Within DFT-r2SCAN, Ca6Sn2NH (Fm-3m) (temperature: 600, phases: crystal) is found to have a V_cryst (AIMD, 600 K) of 24.45 Å3/atom.